## SiSn in C2/c
DFT-PBE results
heat of formation: 0.11 eV per atom